First-principles data

| Formula | Space group | System | Functional | Result |
|---|---|---|---|---|
| dinickel silicide | #62 | S$_{\mathrm{i}}$, alternative low-energy site, S coordinated by 4 Ni and 2 Si, host Si displaced off lattice sites, 1.04 Å from the nearest ideal Si site | r2SCAN | ħω_min of the three S normal modes (frozen host) 40 meV; second-lowest of the three local vibrational mode energies of S (host atoms fixed) 50 meV; vibrational quantum hν of S in a rigid host (stiffest of three modes) 57 meV |
| nickel | #225 | S bound to a monovacancy, FM, S coordinated by 12 Ni | RPBE | ħω_min of the three S normal modes (frozen host) 13 meV; second-lowest of the three local vibrational mode energies of S (host atoms fixed) 13 meV; vibrational quantum hν of S in a rigid host (stiffest of three modes) 16 meV |
| tungsten disilicide | #139 | sulfur diffusing interstitially, highest saddle point along the three-dimensional migration path, S adjacent to 4 Si and 2 W | r2SCAN | vibrational quantum of S for the lower of two modes orthogonal to the reaction coordinate (rigid host) 36 meV; ħω of S (stiffer of two modes perpendicular to the path, fixed host) 43 meV |
| TaSi2 | P6222 | S migration by the interstitial mechanism, at rest S takes a site of Si and pushes that atom out, at the highest saddle for diffusion along [001], S next to 4 Si and 4 Ta, host Si displaced off the lattice sites | r2SCAN | ħω_min of the three S normal modes (frozen host) 25 meV; second-lowest of the three local vibrational mode energies of S (host atoms fixed) 37 meV; vibrational quantum hν of S in a rigid host (stiffest of three modes) 38 meV |
| VSi2 | P6222 | S migration by the interstitial mechanism, on the way S takes a site of Si and pushes that atom out, at the highest saddle for diffusion within the (001) plane, S next to 2 V and 6 Si | r2SCAN | vibrational quantum of S for the lower of two modes orthogonal to the reaction coordinate (rigid host) 43 meV; ħω of S (stiffer of two modes perpendicular to the path, fixed host) 63 meV |
| iridium monosilicide | #62 | sulfur diffusing interstitially, S kick-out mechanism replacing Si, rate-limiting saddle for three-dimensional diffusion, S with 2 Si and 3 Ir neighbours | r2SCAN | vibrational quantum of S for the lower of two modes orthogonal to the reaction coordinate (rigid host) 35 meV; ħω of S (stiffer of two modes perpendicular to the path, fixed host) 61 meV |